Simulation summary

| Crystal | Symmetry | Theory | Remark | Transverse speed of sound in a polycrystal [km/s] | Elastic Debye temperature [K] |
|---|---|---|---|---|---|
| TaAu | Cmcm, No. 63 | HSE12s | - | 1.675 | 217.2 |
| Zn<sub>3</sub>CdSb<sub>4</sub>P<sub>4</sub> | P1, No. 1 | GGA-PBEsol | - | 2.139 | 249.2 |
| Ta4P4TeSe3 | C2 | PET-MAD-S 1.6 (machine-learned potential) | - | 2.798 | 352.3 |
| Al2GaBAs4 | Pmm2 | PET-OMAD-S (machine-learned potential) | - | 3.196 | 387.4 |
| Ca2AlGaO5 | Cm | GGA-PBEsol | - | 3.986 | 583.1 |
| V2Fe3Al | P4/mmm | GGA-PBEsol | - | 3.957 | 584.7 |
| Ti<sub>2</sub>Pt<sub>2</sub>SnSi | P-4m2, No. 115 | PET-OMAD-S (machine-learned potential) | - | 2.574 | 327.4 |
| LiAuSb<sub>2</sub> | C2/m, No. 12 | GGA-PBEsol | doubtful: it relaxed to a cell whose proportions differ from the given one's by over 8% | 1.604 | 191.7 |
| Au<sub>2</sub>SiBi<sub>2</sub> | P2<sub>1</sub>/m, No. 11 | r²SCAN | - | 1.086 | 124.8 |
| Mg<sub>2</sub>Sc<sub>6</sub>Fe<sub>3</sub>Co | I4mm, No. 107 | PET-OMat-S (machine-learned potential) | - | 2.920 | 369.3 |
| CdIn<sub>2</sub>GeSb<sub>2</sub>As<sub>2</sub> | Fmm2, No. 42 | PET-OMat-S+D3(BJ) (machine-learned potential) | - | 1.966 | 210.6 |
| Mg<sub>2</sub>HgZnSeTe<sub>3</sub> | Cm, No. 8 | PET-OMat-S (machine-learned potential) | - | 1.679 | 176.3 |